Relaxed structures from a DFT study of the aqueous cleavage of the Mo-O bond of MoO2(OH)-OMoO2OH (a cluster model of MoO3) by acid hydrolysis with H3O⁺; 2 further explicit waters, hydrolysis

They can include metastable forms and fragments. Learned potentials proposed many of the starting structures.

The reactants' complex (9 H, 2 Mo and 10 O atoms, charge +1, singlet), relaxed in B3LYP-D4 in a continuum of water:
21
pbc="F F F"
O 2.099 -0.522 -1.3
Mo 1.189 -1.976 -1.248
O 2.163 -3.255 -1.781
O -0.279 -1.831 -2.359
O 0.615 -2.263 0.514
Mo -0.463 -1.415 1.812
O -0.927 -2.55 2.987
O -1.865 -0.79 1.067
O 0.464 -0.061 2.649
O -1.609 0.314 -1.49
O 0.532 1.649 -1.013
O 0.469 2.332 1.498
H -0.851 -1.02 -2.199
H 0.464 0.866 2.255
H -2.379 0.734 -1.906
H -0.365 1.194 -1.22
H -1.898 -0.018 -0.61
H 1.222 0.931 -1.101
H 0.516 1.944 -0.039
H 1.225 2.884 1.766
H -0.323 2.852 1.717

The products' complex (9 H, 2 Mo and 10 O atoms, charge +1, singlet), relaxed in B3LYP-D4 in a continuum of water:
21
pbc="F F F"
O 1.262 3.712 -1.605
Mo 0.849 2.226 -0.908
O -0.509 1.571 -1.727
O 0.42 2.519 0.858
O 2.268 0.985 -1.057
Mo 0.634 -2.372 0.193
O 1.848 -1.637 -0.985
O 0.613 -1.499 1.66
O 1.119 -3.966 0.5
O -2.204 0.049 -0.353
O -1.119 -2.316 -0.529
O -1.123 0.652 1.901
H -0.181 1.859 1.329
H -1.896 -0.903 -0.492
H -1.647 0.612 -0.967
H 2.032 -0.65 -1.003
H -1.888 0.301 0.59
H -1.518 -3.092 -0.964
H 3.184 1.283 -1.204
H -1.624 0.778 2.724
H -0.52 -0.114 2.038

The products' complex (9 H, 2 Mo and 10 O atoms, charge +1, singlet), relaxed in B3LYP-D4 in a continuum of water:
21
pbc="F F F"
O 0.164 -0.938 2.675
Mo 1.73 -1.375 2.149
O -1.405 0.176 0.642
O 1.484 -2.288 0.516
O 2.745 0.154 1.86
Mo -0.204 1.261 -0.988
O 1.151 1.422 0.028
O 0.268 -0.805 -1.351
O 0.309 1.727 -2.53
O -1.269 2.714 -0.452
O -2.056 0.41 -2.027
O 2.496 -2.301 3.34
H 2.067 -3.017 0.234
H -2.84 0.214 -1.487
H 0.703 -1.37 -0.655
H 2.295 0.818 1.277
H -1.879 3.116 -1.096
H -2.076 0.736 1.064
H -0.433 -1.333 -1.77
H -0.881 -0.221 1.374
H -2.369 0.901 -2.805

The reactants' complex (9 H, 2 Mo and 10 O atoms, charge +1, singlet), relaxed in B3LYP-D4 in a continuum of water:
21
pbc="F F F"
O 1.377 -2.585 0.765
Mo 0.419 -1.726 -0.333
O -0.324 -2.903 -1.296
O 1.511 0.163 0.337
O -1.025 -1.13 0.744
Mo -1.477 0.035 2.128
O -0.144 0.232 3.162
O -2.748 -0.645 3.022
O -1.942 1.732 1.456
O -0.258 -0.178 -1.857
O -0.045 2.149 -0.57
O 2.09 -1.615 -1.712
H 1.618 0.185 1.303
H -2.879 1.962 1.318
H -0.287 0.762 -1.537
H 0.177 3.032 -0.901
H -1.126 -0.375 -2.245
H 1.073 1.02 0.09
H -0.763 2.255 0.089
H 2.877 -1.145 -1.383
H 1.876 -1.225 -2.58
